Task: estimate the r2SCAN+U result for CrCuMn2O6 (P1, triclinic).
Answer: principal component of the electric field gradient at the copper site -18.6 ×10²¹ V/m², asymmetry parameter η of the Cu EFG tensor 0.22, unsigned quadrupole coupling constant (QCC) of Cu 98.8 MHz, max. NQR freq. (Cu) 49.8 MHz, principal component of the electric field gradient at the chromium site 1.01 ×10²¹ V/m² and asymmetry parameter η of the Cr EFG tensor 0.95